Calculated properties

r2SCAN meta-GGA gives ZrMo8O26 (space group P-1) a total magnetic moment per atom of 0.00 μB per atom.
r2SCAN meta-GGA predicts that ZrN (101̄1) (space group P6₃/mmc, no. 194) has a surface energy of 2.27 J/m².